Crystal	Symmetry	System	Method	Remark	Result
LuVNO	P4/mmm	-	DFT (PBEsol)	-	maximum site-projected spin moment 2.020 μB
LuAgSe2	P-421m	-	DFT (PBEsol)	-	bulk modulus K 62 GPa
Be4ZnTe5	I-4m2	-	DFT (PBEsol)	-	V/N 23.2 Å^3/atom
V2ReS6	Cm	-0.75% uniaxial strain along [010]	r²SCAN+rVV10	-	V/N 17.0 Å^3/atom
Sr2SiCN4	C2/m	-2.4% biaxial strain in the (001) plane	HSE06@PBE	-	calculated bandgap 2.36 eV
PtTa2Te5Se	Cm	-	PET-OMat-S (machine-learned potential)	doubtful: it includes the strain energy of another functional's geometry	formation energy per atom -0.37 eV per atom
Zr6AuSn	Pm-3	-	r2SCAN meta-GGA	-	bulk modulus K 115 GPa
Nb3P2	P4/mbm	-	HSE06 hybrid DFT	-	density of electronic states g(E) within roughly 0.2 eV on either side of the Fermi level 0.512 states/eV per atom
Ru4CoPtAl6	P4/mmm	+0.5% (001) biaxial strain	DFT (PBEsol)	-	calculated bandgap 0.00 eV
Pd6Cu2B	Fm-3m	(001) plane strained biaxially by +3%, remaining dimensions unchanged	DFT (PBEsol)	-	density of electronic states g(E) within roughly 0.2 eV on either side of the Fermi level 0.623 states/eV per atom; average in-plane stress (tensile positive) 9.689 GPa
La3CuSnS7	P63	-	DFT (PBEsol)	-	formation energy per atom -1.60 eV per atom
Mg2Zn2S3Te	R3m	-	TASK	-	hole effective mass m_h* harmonically averaged over directions 0.468 m0